Computed values

We ran r2SCAN on La2 Ni2 Zn1 [No. 65] and found that its electrons per atom (filled shells, Zn 3d) is 9.9 and its band centre from the Fermi level (filled shells, Zn 3d) is -7.13 eV. We ran r2SCAN+rVV10 on Pd2PtI6 [C2/m] and found that its electrons per atom (filled shells, Pd 4d) is 9.1, its band centre from the valence band top (filled shells, Pd 4d) is -2.48 eV, its electrons per atom (filled shells, Pt 5d) is 8.9, its band centre from the valence band top (filled shells, Pt 5d) is -2.21 eV, its electrons per atom (filled shells, I 5p) is 5.1 and its band centre from the valence band top (filled shells, I 5p) is -2.77 eV. When Cu1 Fe4 Ni1 O8 [No. 12] is calculated with HSE06, the sizes of the largest moments within atomic spheres (Fe) is 4.00 μB, the sizes of the largest moments within atomic spheres (Ni) is 1.67 μB and the sizes of the largest moments within atomic spheres (Cu) is 0.72 μB. We ran HSE06 on YCu2F6 [C2/m] and found that its sizes of the largest moments within atomic spheres (Cu) is 0.44 μB. We ran r2SCAN+rVV10 on C14H21NO4 [No. 2] and found that its mean Bader charge (C) is 0.26 e, its mean Bader charge (H) is 0.05 e, its mean Bader charge (O) is -1.02 e and its mean Bader charge (N) is -0.57 e. When Cs2VPoSe2 [C2/m] is calculated with r2SCAN+rVV10, the mean Bader charge (Cs) is 0.79 e, the mean Bader charge (V) is 1.29 e, the mean Bader charge (Po) is -0.86 e and the mean Bader charge (Se) is -1.00 e. We ran HSE06 on Cl9 Li2 Rb3 U1 [No. 164] and found that its calculated least direct gap is 3.30 eV. When Na2 S4 Sc1 Zr1 [No. 10] is calculated with r2SCAN, the energy of formation is -1.87 eV per atom. We ran r2SCAN with spin–orbit coupling on monoclinic Y4Al2O9 and found that its r2SCAN gap with the coupling is 5.15 eV. We ran r2SCAN on O5 S1 Ti1 [No. 62] and found that its electron density of states mass is 4.2 m_e, its effective density of conduction states at 300 K is 2.2e+20 per cm³, its distance to the next conduction band is 0.00 eV, its hole mass is 2.0 m_e, its hole density of states mass is 5.7 m_e and its effective density of valence states at 300 K is 3.4e+20 per cm³. When Hg2 In2 Sr1 [No. 139] is calculated with r2SCAN, the field gradient Vzz (Sr) is 2.55 ×10²¹ V/m², the field gradient's asymmetry (Sr) is 0.00, the quadrupole coupling size (Sr) is 18.8 MHz, the highest NQR line (Sr) is 3.13 MHz, the field gradient Vzz (In) is -6.43 ×10²¹ V/m² and the field gradient's asymmetry (In) is 0.00. When Hf1 O6 Ra1 Sn1 Sr1 [No. 216] is calculated with r2SCAN, the distance to the next valence band is 0.00 eV.